{"compound": "PdBi", "space_group": "#194", "method": "Eliashberg theory (on r²SCAN's linear response, with PBEsol's spin-orbit correction)", "λ_ep⟨(ħω)²⟩ in r²SCAN, including any correction for spin–orbit coupling [meV²]": 42, "logarithmic average phonon frequency ω_log [meV]": 8.1}
{"compound": "Sc₃SbTe₂", "space_group": "#71", "method": "Eliashberg theory (on r²SCAN's linear response, with PBEsol's spin-orbit correction)", "λ_ep⟨(ħω)²⟩ in r²SCAN, including any correction for spin–orbit coupling [meV²]": 113, "Allen-Dynes logarithmic average frequency ω_ln (r2SCAN, any SOC correction included) [meV]": 14.7}